r2SCAN meta-GGA gives the B-for-Si substitution at the Σ5 (310)[001] symmetric tilt boundary in diamond-cubic Si (substituting on the most compressed Si site, charge -1, one solute atom per 0.94 nm²) (remark: not checked against measurements; no finite-size charge correction) a segregation energy from a substitutional site in bulk Si (negative if bound) of -0.19 eV.